Calculated properties

RbCsS [F-43m] by PBEsol => compression modulus 16 GPa
CaSrSb [#139] by r2SCAN => compression modulus 31 GPa